crystal; symmetry; case; theory; result
tetragonal Ag2ZnGeTe4; I-4; vanadium dopant on a Ge site, 1 in every 4 substituted; r2SCAN; "calculated largest spacing between adjacent energy levels near the Fermi level 0.461 eV; calculated E_gap (HOMO-LUMO) 0.000 eV"
cubic Hf4Ru7Ge6; Im-3m; Y dopant on a Hf site (Y_{Hf}), 1 in every 8 substituted; PBEsol; density of states within about 0.4 eV of the Fermi energy 0.579 states/eV per atom